{"compound": "Si(111) with a full layer of H, one on each top Si atom", "system": "etch step (*Si)3SiH + CF2(g) → (*Si)2SiH-CF2-*Si (CF2 inserting into the Si-Si back bond), surface area of 1.15 nm² per cell", "method": "transition-state theory on HSE06-D3(BJ)//r²SCAN+rVV10", "remark": "r2SCAN+rVV10 missed its lab check on barriers", "common logarithm of the reaction frequency per free site in s⁻¹ at 25 °C, gas supplied at 1 Torr": -9.6, "common logarithm of the reaction frequency per free site in s⁻¹ at 250 °C, gas supplied at 1 Torr": -5.1, "common logarithm of the reaction frequency per free site in s⁻¹ at 600 °C, gas supplied at 1 Torr": -2.5, "lg(k/s⁻¹) at 25 °C, reactant already adsorbed": -1.2}
{"compound": "α-cristobalite SiO₂(101) with 4.9 single Si-OH groups per nm²", "system": "reaction O-Mg(C5H5)* + H2O → O-Mg(OH)* + CpH (co-reactant's ligand exchange; following O-H* + MgCp2 → O-Mg(C5H5)* + CpH; the grafted Mg is bonded to one O and one OH of the surface), A = 1.63 nm² per surface cell", "method": "transition-state theory on HSE06-D3(BJ)//r²SCAN+rVV10", "remark": "r2SCAN+rVV10 missed its lab check on barriers; the products lie above the transition state", "log10 of the number of barrier crossings per second per free site from the gas at 1 Torr, 200 °C": 4.8, "log10 of the number of barrier crossings per second per free site from the gas at 1 Torr, 300 °C": 4.3, "log10 of the number of barrier crossings per second per free site from the gas at 1 Torr, 400 °C": 4.0, "common logarithm of the rate constant in s⁻¹ for the adsorbed reactant to cross the barrier at 100 °C": 4.8, "common logarithm of the rate constant in s⁻¹ for the adsorbed reactant to cross the barrier at 200 °C": 6.5, "common logarithm of the rate constant in s⁻¹ for the adsorbed reactant to cross the barrier at 300 °C": 7.6}
{"compound": "Si(001)-(2×1):Cl", "system": "reaction Ge2H6(g) + Cl* → GeH3* + GeH3Cl(g) (exchange with a surface group; the two bonds swap partners) at a surface Ge atom next to Si, A = 2.36 nm² per surface cell", "method": "transition-state theory on r²SCAN+rVV10", "remark": "not checked against measurements; a lower path may exist", "log10 of the number of barrier crossings per second per free site from the gas at 1 Torr, 400 °C": -13.3, "log10 of the number of barrier crossings per second per free site from the gas at 1 Torr, 600 °C": -9.9, "log10 of the number of barrier crossings per second per free site from the gas at 1 Torr, 800 °C": -7.7, "log10 of the number of barrier crossings per second per free site from the gas at 1 Torr, 1000 °C": -6.2, "common logarithm of the rate constant in s⁻¹ for the adsorbed reactant to cross the barrier at 400 °C": -4.3}
{"compound": "bilayer-stepped 4H-SiC(000-1), otherwise H-saturated", "system": "reaction SiH4(g) → SiH3* + H* (dissociative adsorption) at two neighbouring atoms of a step's edge (bare Si and bare Si), A = 2.62 nm² per surface cell", "method": "transition-state theory on rev-vdW-DF2//r²SCAN+rVV10", "remark": "r2SCAN+rVV10 missed its lab check on barriers; a barrierless path may exist; a spin crossing wasn't calculated; a structure isn't fully relaxed; its electronic state is in doubt", "log10 of the number of barrier crossings per second per free site from the gas at 1 Torr, 1100 °C": 4.4, "log10 of the number of barrier crossings per second per free site from the gas at 1 Torr, 1350 °C": 4.3, "log10 of the number of barrier crossings per second per free site from the gas at 1 Torr, 1600 °C": 4.3}